First-principles data

the strontium silver zirconium sulfide Sr2Ag2ZrS5 (C2/m) was studied in HISS, where its theoretical lowest direct band-gap energy E_dir equals 1.883 eV and its orientationally averaged effective hole mass (harmonic average) equals 0.550 mₑ. Within DFT-LDA, the titanium silicide Ti5Si (R32) is found to have a DOS near E_F (about ±0.4 eV) of 1.013 states/eV per atom. Within SevenNet-0 (machine-learned potential), the (010) surface of Ce4N2Se3 (C2/c) (9.9 Å film) is found to have a surface energy γ of 0.69 J m-2. Within DFT-LDA, the (11-20) surface of AuAg intermetallic (P-6m2) (8.6 Å film) is found to have a DOS near E_F (about ±0.2 eV) of 0.361 states/eV per atom. The (110) surface of MgRhPdZn intermetallic (F-43m) (6.4 Å film) was studied in HISS+SOC, where its DOS near E_F (about ±0.2 eV) equals 0.200 states/eV per atom. Within HSE, the neutral Al self-interstitial in In3Al3PAs5 (R3) (24-atom cell) is found to have a theoretical largest gap near E_F of 0.751 eV and a theoretical HOMO-LUMO gap of 0.000 eV. Within r²SCAN+SOC, the (100) surface of ordered In0.4Al0.6P0.4As0.6 (C2) (18.2 Å film) is found to have an ionisation energy of 4.86 eV. Within GGA-PBEsol, the (110) surface of Ti3GeC (Cmcm) (12.1 Å film) is found to have a work function Φ of 3.44 eV.